Computed values

formula & symmetry & system & theory & remark & result \\
\hline
NaPb & Pm-3m & - & DFT (r2SCAN) & - & electronic density of states near the Fermi level (within about 0.2 eV) 0.392 states/eV per atom; ⟨v$_{F}$⟩ 13.26 10⁵ m/s; E − E(P4/mmm) 14.15 meV atom⁻¹ \\
PtNi$_{3}$Sn$_{4}$ & R3m & - & DFT (LDA) & - & electronic density of states near the Fermi level (within about 0.2 eV) 0.353 states/eV per atom \\
CdCuBr$_{4}$ & - & 2D form & DFT-PBE & - & electronic density of states near the Fermi level (within about 0.2 eV) 0.583 states/eV per atom; near-E$_{F}$ spin polarization -89.77 %; maximum local spin moment 0.456 Bohr magnetons \\
TiGe$_{2}$ & I4/mmm & - & WC & - & electronic density of states near the Fermi level (within about 0.2 eV) 0.650 states/eV per atom; ⟨v$_{F}$⟩ 4.426 10⁵ m/s \\
PdNiSi$_{2}$ & Pmn2$_{1}$ & constrained to the PdNiGe$_{2}$ lattice & rSCAN & - & electronic density of states near the Fermi level (within about 0.2 eV) 0.260 states/eV per atom \\
Y3Hf3CoHg2 & Amm2 & -2.4% uniaxial strain along [010], other dimensions held & DFT (r2SCAN) & - & electronic density of states near the Fermi level (within about 0.2 eV) 1.174 states/eV per atom \\
Nb2WMo & Pmm2 & +2% biaxial strain in the (001) plane, other dimensions held & DFT-PBE & - & electronic density of states near the Fermi level (within about 0.2 eV) 0.686 states/eV per atom; average of the two in-plane principal stresses (tension taken as positive) 8.972 GPa \\
BaSn$_{2}$PAs & P4mm & - & DFT-PBEsol & doubtful & electronic density of states near the Fermi level (within about 0.2 eV) 0.426 states/eV per atom \\
beta-MoB & Cmcm & 2.5 GPa & revPBE & - & electronic density of states near the Fermi level (within about 0.2 eV) 0.445 states/eV per atom; ⟨v$_{F}$⟩ 5.783 10⁵ m/s \\
Zn$_{2}$CuGeO$_{4}$ & R3m & - & DFT-PBEsol & - & electronic density of states near the Fermi level (within about 0.2 eV) 0.362 states/eV per atom \\
V2H & C222 & -2.4% biaxial strain in the (100) plane, other dimensions held & DFT (r2SCAN) & - & electronic density of states near the Fermi level (within about 0.2 eV) 0.599 states/eV per atom; ⟨v$_{F}$⟩ 3.614 10⁵ m/s; E(ε) − E(0) 18.38 meV atom⁻¹; average of the two in-plane principal stresses (tension taken as positive) -13.23 GPa \\
RbCuAlN$_{2}$ & P-4m2 & - & AM05 & - & electronic density of states near the Fermi level (within about 0.2 eV) 0.563 states/eV per atom; near-E$_{F}$ spin polarization 22.02 %; maximum local spin moment 0.235 Bohr magnetons \\